Calculated properties

crystal & symmetry & system & theory & remark & result \\
\hline
GaN & - & interstitial Rh atom (Rhᵢ), charge +1, spin 1, about C3v symmetry, nucleus: Ga with 4 N at 1.94 to 1.96 Å, 3.95 Å from the atom with the most spin, mean of 3 alike & HSE06 hybrid DFT & the isotropic part lacks core polarization & ⁶⁹Ga principal hyperfine coupling constant (smallest in magnitude) 19.2 MHz; ⁶⁹Ga principal hyperfine coupling constant (second largest in magnitude) 19.6 MHz; ⁶⁹Ga principal hyperfine coupling constant (largest in magnitude) 26.2 MHz \\
hydroxylated m-HfO₂(-111) surface (OH coverage: 2.3 nm⁻² terminal, 2.3 nm⁻² bridging) & - & band of the Hf-O stretch of O bonded to Hf and Mo (mixed with the Hf-O stretch of OH bonded to three Hf; the lower in wavenumber of 2 such; one mode per cell) at the reacting site after the step O-H* + O-MoO2Cl* → (O)2MoO2* + HCl (earlier: MoO2Cl2 binds at O-H and loses Cl as HCl), 1.3 nm² cell & rev-vdW-DF2 & not checked against measurements; other bonds also changed, which the equation doesn't show; the product may have lower forms; less sure, as it couples to atoms that were held & I_IR per cell (E ⊥ surface) 0.3 km/mol \\
Si & - & complex of a S substitutional and a Zn substitutional (SSi–ZnSi), charge +1, spin 1/2, about Cs symmetry, nucleus: Zn with 3 Si at 2.34 to 2.41 Å and 1 S at 2.59 Å, part of the defect, 2.41 Å from the atom with the most spin & PBEsol on HSE06 geometries & probably depends on the cell's size; the sign means little, as η is near 1 & ⁶⁷Zn quadrupolar coupling constant C_Q -33.1 MHz \\
one Ta atom on free-standing pristine monolayer 1H-WSe2, at 4% biaxial tension & - & - & HSE06+rVV10 on r2SCAN+rVV10 geometries & not checked against measurements; may not be converged; a trap on the path costs more to leave & cross-layer diffusion barrier starting at the landing site 0.56 eV \\
amorphous indium gallium zinc oxide with an atomic ratio of In:Ga:Zn = 1:4:1 & - & O atom (bonded to 1 In, 2 Ga and 1 Zn; to 1 In, 1 Ga and 1 Zn without the defect; 2.89 Å from the defect) at an O vacancy holding one H (charge -1; as H on metal; the missing O was bonded to 1 In, 1 Ga and 2 Zn; nearest metals Zn at 1.9 Å, Zn at 2.0 Å, Ga at 2.2 Å, In at 2.2 Å and Ga at 3.4 Å) & r2SCAN meta-GGA & not checked against measurements; a learned potential made the glass; metals trap two of the electrons, and in HSE06 such forms are almost never as stable as charge +1; includes a lasting rearrangement of the glass; without the cell's charged background, about 0.2 eV higher per unit of positive charge; with the core hole its sign may differ & initial-state O 1s core-level binding energy shift relative to the O average in the defect-free film -0.08 eV; initial-state O 1s core-level shift (CLS) from the same atom's binding energy in the pristine structure 0.27 eV \\
aqueous-phase H₂SO₅ oxidation of the Si-Si bond in SiHF-Si on a silicon (100) surface modeled by an edge of a ten-atom silicon cage with H termination & - & 3 further explicit waters, etchant at 1 mol/L, its parts already together, multistep oxidation & PBE0-D3(BJ)/SMD//B3LYP-D4 & this method missed its lab check & Δ‡G at 25 °C (greatest increase from the reactants or any preceding local minimum) 89.2 kJ/mol; log10 of the per-bond transition state theory rate in s⁻¹ at 25 °C with 1 M preformed etchant complex -2.8 \\
N substituting for O, with H added, near the a-Al₂O₃/a-In₃GaZn₂O₈ interface & - & 0.1 Å into the amorphous In3GaZn2O8 from interface 1 & HSE06 hybrid DFT & one site in one model; not checked against measurements & binding energy (positive if bound) relative to interstitial H 5.3 Å into the amorphous In₃GaZn₂O₈, Fermi level at the CBM of amorphous In₃GaZn₂O₈ 0.29 eV \\
regular Al-O bond near the interface of amorphous Al₂O₃ on SnO(001) & - & 0.4 Å into the amorphous Al2O3 from interface 1, total charge 0, reaction: Al-O + HF → Al-F + H-O & RPBE & one path at one site in one model; the bonds that change differ from those named; an end point may not be fully relaxed; may include a change elsewhere in the stack; more than one step, with one saddle converged; the path dips below its start; HSE06 and r2SCAN have different tops; not checked against measurements & E_TS − E_IS 0.45 eV \\
the reaction AlCpCl* → AlCl* + (Cp)* on Al/Rh-terminated RhAl(110) & - & - & harmonic transition-state theory on optB88-vdW//rev-vdW-DF2 & the same calculation in rev-vdW-DF2 missed its lab check on barriers; an adsorbate's ring lies on the surface, and has nearly left its metal & log10 k_fwd (s⁻¹) at 200 °C 11.0; log10 k_fwd (s⁻¹) at 300 °C 11.4; log10 k_fwd (s⁻¹) at 400 °C 11.7 \\
the reaction Rh(CH2CHCHCH2)(Cp)* → Rh(Cp)* + CH2CHCHCH2* on Rh(211) precovered with 7.9 NH per nm² & - & 1.78 nm² cell & harmonic transition-state theory on r2SCAN+rVV10//rev-vdW-DF2 & the same calculation in rev-vdW-DF2 missed its lab check on clean surfaces' barriers; the slab's lower magnetic state isn't used; may be too fast, as any rise to the separated fragments isn't counted & log10 k_fwd (s⁻¹) at 200 °C 8.2; log10 k_fwd (s⁻¹) at 300 °C 8.9; log10 k_fwd (s⁻¹) at 400 °C 9.3; log10 of the reactive sticking probability at 300 °C, assuming no blocking by the layer 0.0 \\
gas-phase dissociative electron attachment e⁻ + PdCp(NH2) → Pd(NH2)⁻ + Cp & - & - & CCSD(T)//ωB97X-D3(BJ) & not checked against measurements; some of this molecule's thresholds have a large triples correction & thermodynamic threshold (T = 0 K) 1.24 eV \\
zircon-type ZrSiO₄ & - & Al substituting for Si (AlSi), charge +1, spin 1, about C2 symmetry, nucleus: Al with 4 O at 1.68 to 1.79 Å, part of the defect, 1.79 Å from the atom with the most spin & r2SCAN on HSE06 geometries & a lower, rearranged state exists & ²⁷Al nuclear quadrupole coupling constant (NQCC) -17.5 MHz; atomic spin population (Voronoi partitioning) -0.010 electrons \\
gas-phase abstraction pathway from W(CH₃)₆ + O to W(CH₂)(CH₃)₅ + OH & - & - & PW6B95-D3(BJ)//ωB97X-D3(BJ) (ωB97X-V for some structures) & the same calculation in ωB97M-V missed its lab check on activation energies & transition-state enthalpy relative to the separated reactants at 298 K for the triplet pathway -13.0 kJ/mol \\
amorphous GaZnO_x (Ga/Zn = 5/1) & - & O atom (bonded to 2 Ga and 1 Zn at 1.81 to 1.97 Å), defect-free, quenched sample 8 & r2SCAN meta-GGA & such values missed their lab check; a learned potential made the glass & oxygen-17 quadrupolar coupling C_Q 5.62 MHz; EFG asymmetry parameter η 0.47 \\
hexagonal Hf & P6₃/mmc, #194 & vacancy-mediated migration of Y, on Hf's site, paired with a vacancy of Hf & r2SCAN meta-GGA & - & m_Y at the TS 0 μ_B; defect relaxation volume in the saddle-point configuration -1.3 Å³; minimum Y-Hf distance at the transition state 3.09 Å \\
amorphous In-Ga oxide (In:Ga = 1:2) & - & O atom (neighbours Ga at 1.96 Å (which has 6 O), Ga at 1.98 Å (5 O), In at 2.18 Å (6 O), In at 2.26 Å (5 O)), defect-free, quenched sample 1, 1 eV broadening, energy scale calibrated to ZnO's measured peak & LAK with a full core hole on r2SCAN geometries & not checked against measurements; a learned potential made the glass & O K-edge absorption cross section at the 1st of 3 peaks 1.04 Mb; σ_peak (O K-edge, 2nd of 3 peaks) 0.88 Mb; O K-edge XANES peak cross-section (peak 3 of 3) 0.91 Mb \\
AlN:Zn,Ti (16.7 and 16.7 cat%, respectively), layered hexagonal structure with the layers fixed flat & - & clamped to the wurtzite phase's (0001) plane at -3% biaxial strain, one quasi-random Al32Zn8Ti8N48 cell & r2SCAN meta-GGA & not checked against measurements & relative energy with respect to the wurtzite film 563.6 meV per formula unit \\
low-cristobalite SiO₂(101) (single-silanol coverage: 4.9 nm⁻²) & - & band of the Si-O stretch of OH bonded to Hf and Si (one mode per cell) at the reacting site after the step O-HfCl3* + H2O2 → O-HfCl2(OOH)* + HCl (earlier: HfCl4 binds at O-H and loses Cl as HCl), 1.6 nm² cell & HSE06-D3(BJ) & not checked against measurements; the product may have lower forms; less sure, as it couples to atoms that were held & I_IR per cell (E ⊥ surface) 35 km/mol \\
amorphous InGaO_x (In/Ga = 3/1) & - & O atom (neighbours In at 2.22 Å (which has 5 O), In at 2.22 Å (5 O), In at 2.23 Å (5 O), In at 2.25 Å (6 O); 2.55 Å from the defect) at an O vacancy holding one H (charge +1; as H on metal; the missing O was bonded to 4 In; nearest metals In at 2.0 Å, In at 2.2 Å, In at 2.4 Å, In at 2.6 Å and In at 3.3 Å) & r2SCAN meta-GGA & not checked against measurements; a learned potential made the glass; without the cell's charged background, about 0.2 eV higher per unit of positive charge; with the core hole its sign may differ & initial-state O 1s core-level binding energy shift relative to the O average in the defect-free film 0.66 eV; initial-state O 1s core-level shift (CLS) from the same atom's binding energy in the pristine structure 0.41 eV \\
N_O near the a-Al₂O₃/a-InGaZnO₄ interface & - & 1.8 Å into the amorphous InGaZnO4 from interface 2, at a site bonded to 2 In + 2 Zn, Fermi level at the VBM of amorphous InGaZnO4, against N2 molecules and O2 molecules & r2SCAN meta-GGA & one site in one model; not checked against measurements & ΔH_f (q = +1) 4.26 eV; ΔH_f (q = 0) 4.80 eV; ΔH_f (q = -1) 5.62 eV \\
amorphous In-Ga-Zn oxide (In:Ga:Zn = 2:3:1) & - & Ga atom (neighbours O at 1.80, 1.84, 1.86 and 1.86 Å; nearest metal Ga at 2.96 Å), defect-free, quenched sample 7 & LAK ΔSCF on r2SCAN geometries & not checked against measurements; a learned potential made the glass & Ga 2p core-level shift (CLS) from the mean Ga binding energy in the pristine film -0.26 eV \\
O vacancy near the interface of a ZrO₂ and SiO₂ bilayer on Si(001), ZrO₂ outermost & - & 0.4 Å into the amorphous SiO2 from interface 3, the second interface of SiO2 with ZrO2, at a site bonded to 1 Si + 2 Zr & HSE06 hybrid DFT & one site in one model; not converged with the cell's size; this method missed its lab check & effective correlation energy U (negative for negative-U behavior), charge state +1 -1.69 eV \\
an O vacancy near the interface of amorphous Al2O3 on β-Ga2O3(-201) & - & 1.4 Å into the amorphous Al2O3 from interface 1, at a site bonded to 3 Al, Fermi level at the VBM of β-Ga2O3, against O2 molecules & HSE06 hybrid DFT & one site in one model; a lower structure may be missing; not checked against measurements & ΔH_f (q = +2) -0.78 eV \\
gas-phase reaction HfCpCl3 + cyclo[OSiH2OSiH2OSiH2OSiH2] → Hf(OSiH2OSiH2OSiH2OSiH2(cyclo[CHCHCHCHCH]))Cl3 & - & second reactant: a molecular model of a siloxane ring of four Si; surface modeled: silica & transition-state theory with Eckart tunneling on ωB97M-V//ωB97X-D3(BJ) & not checked against measurements; another of the model's groups binds in the highest saddle, which may lie too low & log10 rate constant (cm3 molecule-1 s-1, 100 °C, high-P limit) -39.0; log10 rate constant (cm3 molecule-1 s-1, 200 °C, high-P limit) -34.3; log10 rate constant (cm3 molecule-1 s-1, 300 °C, high-P limit) -31.2; log10 rate constant (cm3 molecule-1 s-1, 400 °C, high-P limit) -29.0 \\